| Crystal | Functional | Remark | Effective work function [eV] |
|---|---|---|---|
| crystalline Nb₃VN₄–amorphous HfO₂ interface | r²SCAN | a learned potential made the glass; this method failed its lab check | 3.797 |
| CdNb–amorphous ZrO₂ interface | r²SCAN | a learned potential made the glass; this method failed a lab check: effective work function on HfO₂ | 3.866 |
| Zr₃Ga–amorphous ZrO₂ interface | r²SCAN | a learned potential made the glass; this method failed a lab check: effective work function on HfO₂ | 3.821 |
| crystalline Nb₃Os–amorphous ZrO₂ interface | r²SCAN | a learned potential made the glass; this method failed its lab check | 3.768 |
| crystalline TiC–amorphous ZrO₂ interface, interfacial oxygen 7 nm⁻² | r²SCAN | a learned potential made the glass; this method failed its lab check | 3.839 |
| crystalline WC–amorphous ZrO₂ interface, interfacial oxygen 4.5 nm⁻² | r²SCAN | a learned potential made the glass; this method failed its lab check | 5.211 |
| crystalline TaC–amorphous HfO₂ interface, interfacial oxygen 2 nm⁻² | r²SCAN | a learned potential made the glass; this method failed its lab check | 4.498 |
| largely disordered Ba–amorphous HfO₂ interface, interfacial oxygen 4.5 nm⁻² | r²SCAN | a learned potential made the glass; this method failed its lab check | 3.278 |